Calculated properties

formula & space group & theory & result \\
\hline
orthorhombic Rb2LiPO4 & #36 & r2SCAN+rVV10 & self-trapped hole level depth 2.06 eV; hole self-trapping energy 0.768 eV \\
tetragonal WSiO5 & #85 & G0W0 from r2SCAN (with r2SCAN's spin-orbit coupling added) & computed smallest direct gap from G0W0 with spin-orbit coupling 5.54 eV; computed G₀W₀+SOC gap difference Eg(direct) − Eg(fundamental) 0.29 eV \\